Computed values

Within revPBE, Pb2CGe in R3m is found to have a calculated E_gap of 0.00 eV.
Within HSE06@PBE, Na3Ag2F5 in Immm (+2% uniaxial strain along [001]) is found to have a calculated E_gap of 2.81 eV.
Within GGA-PBEsol, Ba2MnVSb4 in I-4m2 (-1.5% biaxial strain in the (001) plane) (remark: not the ground state; doubtful) is found to have a N(E) within ~0.2 eV of EF of 0.515 states/eV per atom, a spin polarization near the Fermi level of -35.00 %, a largest local magnetic moment (spin contribution) of 3.504 μB, an elastic strain energy of -43.52 meV per atom and a mean in-plane stress σ∥ (positive = tensile) of -0.358 GPa.
Within GGA-PBE, tetragonal Ruddlesden-Popper Sr3Hf2O7 in I4/mmm is found to have an enthalpy of formation of -3.24 eV per atom.
Within MS2, WS2 in P63/mmc (biaxial ε∥ = +1.2%, (0001) plane) is found to have a me* of 0.55 m₀.
Ba2AlTaO6 in P4/mmm (in the unit cell of Sr2AlTaO6) was studied in GGA-PBE, where its ⟨dNN⟩ equals 2.113 Å and its ⟨d⟩ from the Ba site to its 12 NNs equals 2.802 Å.
Within PET-OMat-S (machine-learned potential), Si3Ge2Sn in Imm2 (under biaxial strain of +1% in the (001) plane, other dimensions fixed) is found to have an elastic strain energy of 2.136 meV per atom and a mean in-plane stress σ∥ (positive = tensile) of 1.410 GPa.
Li2SrNb2O7 in I4/mmm (-1% biaxial strain in the (001) plane) was studied in GGA-PBEsol, where its strain along the (001) plane normal equals 1.404 %.
Ta2Ir3Pt3B2 in P4mm was studied in r²SCAN, where its N(E) within ~0.2 eV of EF equals 0.319 states/eV per atom.
TaSnSi in P3212 was studied in GGA-PBEsol, where its calculated density equals 10.49 g/cm³, its ⟨dNN⟩ equals 2.735 Å, its a equals 5.076 Å, its lattice constant c equals 6.974 Å and its ⟨d⟩ from the Sn site to its 10 NNs equals 2.862 Å.
LaPb3 in Pm-3m was studied in r²SCAN, where its modulus of rigidity (Hill average) equals 20.98 GPa, its E_VRH equals 55.50 GPa, its single-crystal elastic constant C11 equals 70.64 GPa, its single-crystal elastic constant C12 equals 42.80 GPa, its single-crystal elastic constant C44 equals 27.63 GPa and its polycrystalline Poisson's ratio ν (Hill average) equals 0.322.
ordered Sn0.5Ge0.5C in Cm (under biaxial strain of +1% in the (001) plane, other dimensions fixed) was studied in rev-vdW-DF2, where its calculated smallest direct gap equals 1.986 eV.